SrCu4S3 (Cmcm), (010) surface, ending in Sr over 2 S, from the bulk band edges by HSE06 hybrid DFT => IP 3.7 eV
chalcopyrite silver aluminum disulfide, chromium substituting for aluminum (Cr_Al) by r²SCAN with HSE06 band edges => ZPL energy for hole capture by the -1 charge state 2.08 eV, relaxation energy E_rel (hole capture, initial charge -1) 0.33 eV, mean energy of the phonons coupled to hole capture by a centre of charge -1 38 meV, Huang–Rhys factor S (lower bound, hole capture, q = -1) 8.6, classical hole capture barrier from the configuration coordinate diagram (initial charge -1) 2.32 eV, Eem (radiative h⁺ capture, initial charge -1) 1.75 eV
tetragonal Ba3In2O6 (I4/mmm), antisite indium on the barium sublattice (In_Ba), on the 2a site, fractional coordinates 0, 0, 0 by DD-RSH-CAM => E(1+/0) - E_VBM 3.09 eV, E_CBM - E(1+/0) 0.01 eV
stannite copper cadmium tin selenide, antisite tin on the copper sublattice (Sn_Cu), Δμ at the growth limit of lowest defect ΔHf by r²SCAN with HSE06 band edges (remark: further charges may be stable) => defect formation energy E^f for a mid-gap Fermi level 1.22 eV